Simulation summary

two-step thermal ALD of Rh on Rh(111) (first CpRh(CH2=CHCH=CH2), then H2O2), doses: 10 Pa for 2 s then 100 Pa for 10 s, with 5 s purges by a mean-field microkinetic model on r2SCAN+rVV10//rev-vdW-DF2 (worse than guessing on published processes) (remark: this model missed its lab check; depends on steps whose barriers are unknown; the precursor already loosens a ligand as it lands; the model has no sink for the precursor's carbon, so any that stays limits growth; the slab's lower magnetic state isn't used) -> lower bound of the atomic layer deposition temperature window, scanned over 50–400 °C 250 °C
thermal ALD of ruthenium on Ru(0001) with RuO4 as the precursor, followed by HI and then H2, doses: 10 Pa for 2 s then 100 Pa for 10 s then 100 Pa for 10 s, with 5 s purges by a mean-field microkinetic model on RPBE//rev-vdW-DF2 (worse than guessing on published processes) (remark: this model missed its lab check) -> lower bound of the atomic layer deposition temperature window, scanned over 50–400 °C 150 °C, upper temperature limit of the ALD window (scanned from 50 to 400 °C) 400 °C
Mo thermal ALD on Mo(111) with MoCl4 as the precursor and NH3 as the co-reactant, doses: 10 Pa for 2 s then 100 Pa for 10 s, with 5 s purges by a mean-field microkinetic model on optB88-vdW//rev-vdW-DF2 (worse than guessing on published processes) (remark: this model missed its lab check; saturation is unsure, as dense layers rebuild the surface) -> lower bound of the atomic layer deposition temperature window, scanned over 50–400 °C 350 °C, upper temperature limit of the ALD window (scanned from 50 to 400 °C) 400 °C
thermal ALD of iridium on Ir(111) with IrH(PF3)4 as the precursor, followed by O2 and then H2, doses: 10 Pa for 2 s then 100 Pa for 10 s then 100 Pa for 10 s, with 5 s purges by a mean-field microkinetic model on optB88-vdW//rev-vdW-DF2 (worse than guessing on published processes) (remark: this model missed its lab check; the window has gaps) -> lower bound of the atomic layer deposition temperature window, scanned over 50–400 °C 50 °C